monoclinic HfO2 (P21/c), S on O's site next to Sr on Hf's site, charge +1, spin 1/2, on the O site with 3 Hf at a mean 2.08 Å, about C1 symmetry, nucleus: O with 1 S at 1.66 Å, 2 Hf at 2.19 to 2.25 Å and 1 Sr at 2.46 Å, 1.66 Å from the atom with the most spin; PBEsol on HSE06 geometries (remark: this charge is never the stable one); isotropic ¹⁷O hyperfine constant A_iso -19.7 MHz; anisotropic ¹⁷O hyperfine coupling constant b (A∥ = a + 2b) -22.4 MHz; ¹⁷O NQCC -7.16 MHz; spin density integrated over the atom's Voronoi cell 0.136 electrons